Q: What does harmonic transition-state theory on RPBE//rev-vdW-DF2 give for the reaction Ni(CH2CHCH2)2* → Ni(CH2CHCH2)* + CH2CHCH2* on Si-terminated NiSi2(111) precovered with 15.6 Ni per nm² (1.15 nm² cell) (remark: an adsorbed state may be short-lived; an earlier saddle may be higher)?
A: The log10 k<sub>fwd</sub> (s⁻¹) at 200 °C is 13.0, the log10 k<sub>fwd</sub> (s⁻¹) at 300 °C is 13.1 and the log10 k<sub>fwd</sub> (s⁻¹) at 400 °C is 13.1.

Task: estimate the ωB97M-V//ωB97X-D3(BJ) result for the gas-phase ligand metathesis Pt(acac)2 + SiH<sub>2</sub>I<sub>2</sub> → Pt(acac)I + SiH<sub>2</sub>IOC(CH<sub>3</sub>)(CHC(CH<sub>3</sub>)(O)) (acac: acetylacetonate) (remark: not checked against measurements; a lower saddle may exist).
Answer: Δ‡H at 298 K (singlet PES, referenced to separated reactants) 106.5 kJ/mol

Task: estimate the ωB97M-V/SMD//B3LYP-D4 result for Si-Cl bond cleavage in Si(SiH<sub>3</sub>)<sub>3</sub>-Cl (cluster model of halogen-etched Si) by aqueous OH⁻ (6 further explicit waters, etchant at 1 mol/L, direct path with no adduct) (remark: this method missed its lab check; rough, as its top isn't a saddle).
Answer: contribution of the gas-phase electronic energy to Δ‡G at T = 25 °C -39.1 kJ/mol, continuum solvation correction ΔΔG_solv to the free-energy barrier at 25 °C 14.8 kJ/mol, ΔZPVE term in ΔG‡ (25 °C) 2.6 kJ/mol, thermal enthalpy part of the Gibbs energy barrier at 25 °C 2.6 kJ/mol and −TΔ‡S (25 °C) 47.6 kJ/mol

Task: estimate the HISS result for an indium dangling bond with two P neighbours and one O neighbour plus an added Cl atom, near a HfO<sub>2</sub>/InP(001) (In-terminated) interface (1.0 Å into the InP from interface 2, the lower cation-terminated (001) face of InP against HfO2) (remark: one site in one model; the carrier is trapped on other atoms nearby; the site was built around H, so may be tight; a lower structure may be missing; the passivant also bonds to other atoms; not checked against measurements).
Answer: energy gain on capture of a free Cl atom (positive if bound) without change of the charge state 0 3.65 eV

Task: estimate the r2SCAN + Kubo-Greenwood on PBEsol geometries result for randomly placed Zr atoms on Al sites in Al (space group Fm-3m) (5.8 per 100 lattice sites, atoms at rest, averaged over directions).
Answer: residual resistivity ρ<sub>0</sub> 35.3 μΩ·cm and residual electrical resistivity normalized by defect concentration 6.1 μΩ cm per % of sites

Q: What does rev-vdW-DF2 give for CH<sub>3</sub>NCH* → CH<sub>3</sub>N* + CH* on the Al/Cu-terminated θ-CuAl<sub>2</sub>(101) surface (remark: this method missed its lab check; a lower path, on which other bonds change too, may exist)?
A: The forward activation barrier from the adsorbed reactant is 1.63 eV.

Q: What does ωB97M-V//r2SCAN+rVV10 give for the reaction GeH4(g) + H* → GeH3* + H2(g) (exchange with a surface group; the molecule's Ge atom gives one of its own H atoms to the leaving group, and takes the surface's) at a surface N atom on H-covered GaN(000-1) (H on three top atoms in four, 1.05 nm² cell) (remark: not checked against measurements; a lower path may exist)?
A: The E<sub>a</sub> from an intermediate is 3.37 eV, the ΔE<sub>TS</sub> with reactants at infinite separation as reference is 2.78 eV and the activation energy of the reverse reaction starting from the adsorbed products is 2.76 eV.

Task: estimate the ωB97M-V/SMD//B3LYP-D4 result for the aqueous oxidation of the Ge-Si bond of GeH2(OH)-SiH3 (a cluster model of SiGe) by ClO⁻ (3 further explicit waters, etchant at 1 mol/L, multistep oxidation) (remark: this method missed its lab check; only the oxidant's O transfer was searched, and its Cl transfer may be much faster; ωB97M-V's barriers for Ge and SiGe are far above those from measured etch rates).
Answer: largest free energy barrier at 25 °C measured from the reactants or any preceding minimum 45.5 kJ/mol, lg(k/s⁻¹) per bond from Eyring theory at 25 °C and c(etchant) = 1 mol/L 4.8 and log10 k<sub>Eyring</sub> (second order, per bond, k in L mol⁻¹ s⁻¹, dilute limit, 25 °C) 4.8

Q: What does ωB97M-V/C-PCM//B3LYP-D4 with no outer waters give for the aqueous equilibrium [Bi(C2H3O2)(H2O)6]²⁺ + C2H3O2⁻ ⇌ [Bi(C2H3O2)2(H2O)5]⁺ + H2O (ligand, in any protonation state: acetate) (remark: the same calculation in ωB97M-V/SMD missed its lab check)?
A: The log10 of the stability constant at 25 °C is 14.9.

Q: What does HISS give for a calcium-for-indium substitution in bixbyite In<sub>2</sub>O<sub>3</sub> (space group Ia-3) (on the In site with 6 O neighbours at a mean 2.18 Å, net spin 2 μB at charge +1 and 1 μB at charge 0) (remark: the same atoms are lower as another defect; the host also self-traps holes; from an extrapolated curve; such barriers missed their lab check, and real ones can be far lower)?
A: The height of the crossing point above the initial-state minimum in the configuration coordinate diagram, hole capture at q = 0 is 0.04 eV and the activation barrier for capture of a hole at charge 0, Marcus model is 0.05 eV.

Q: What does DFT-PBEsol give for the band of the rock of CH3 bonded to Ga (the higher in wavenumber of 2 such; 2 modes per cell) at the reacting site before the step O-GaMe2* + H2O → O-GaMe(OH)* + CH4 (earlier: GaMe3 binds at O-H and loses Me as CH4) on amorphous InGaZnO<sub>4</sub> surface with 6.9 OH groups per nm² (1.2 nm² cell) (remark: such values missed their lab check in r2SCAN+rVV10; one small patch, and a learned potential made the glass; noisy force constants)?
A: The intensity-weighted centroid of the harmonic frequencies is 732 1/cm.

Q: What does HSE06 on r2SCAN+rVV10 geometries give for layered hexagonal (held flat) Al0.75Sc0.25N with Si on 6.25% of the cation sites and compensating vacancies on 2.08% of the cation sites (clamped to the wurtzite phase's (0001) plane at 0% biaxial strain, one quasi-random Al32Sc12Si3N48 cell) (remark: not checked against measurements)?
A: The energy difference from the wurtzite film, E − E<sub>film</sub>(wurtzite) is 283.7 meV per formula unit.

Q: What does HSE06 ΔSCF on r2SCAN geometries give for a magnesium-for-indium substitution complexed with a selenium-for-phosphorus substitution in InP (charge 0, atom: Se with 1 Mg at 2.63 Å and 3 In at 2.70 Å, part of the defect) (remark: such values missed their lab check, which had only other elements; one k-point can split like atoms by about 0.3 eV)?
A: The Se 3d binding energy minus that of selenium substituting for phosphorus in charge state +1 is -0.36 eV.

Task: estimate the B3LYP-D4/C-PCM result for the aqueous intermediate for Si-C bond scission in the low-k SiCOH cluster model Si(OSiH<sub>3</sub>)(OH)<sub>2</sub>-CH<sub>3</sub> by NH<sub>2</sub>O⁻ (3 further explicit waters, etchant at 1 mol/L, associative path; at this point: adduct).
Answer: internuclear distance of the scissile Si–C bond to the leaving group 1.882 Å

Q: What does DFT (LDA) give for Sc/W-codoped HfO<sub>2</sub> in the antipolar Pbca phase, 12.5 cation% Sc and 6.25 cation% W (stress-free, one quasi-random Hf26Sc4W2O64 cell) (remark: not checked against measurements)?
A: The shortest cell edge in the pseudocubic setting is 4.933 Å, the median of the three pseudocubic lattice parameters is 4.989 Å and the longest pseudocubic lattice constant is 5.161 Å.

Task: estimate the r2SCAN+rVV10//rev-vdW-DF2 result for the reaction SiH2I2* → SiH2I* + I* on Si-terminated PtSi(011) (axes b < a < c) precovered with 6.3 I per nm² (1.58 nm² cell) (remark: the same calculation in rev-vdW-DF2 missed its lab check on clean surfaces' barriers; the barrier may be too high, as the path starts above the reactants' lowest state; the layer rearranges into a higher form than its reference, and a lower one may exist; it binds differently on the clean surface).
Answer: transition-state destabilization relative to the clean surface, both energies referenced to the gas (positive = less stable) 1.86 eV